Computed values

* diamond cubic Si, Se–vacancy pair (Se_Si–Vac_Si), charge -1, spin 1/2, about Cs symmetry, nucleus: Si with 4 Si at 2.36 Å, 4.08 Å from the atom with the most spin, mean of 2 alike: HSE06 hybrid DFT (remark: sensitive to the k-mesh; the isotropic part lacks core polarization) eigenvalue of A(²⁹Si) closest to zero -13.6 MHz, intermediate-magnitude principal value of the ²⁹Si hyperfine tensor -13.9 MHz, largest-magnitude principal value of the ²⁹Si hyperfine tensor -19.9 MHz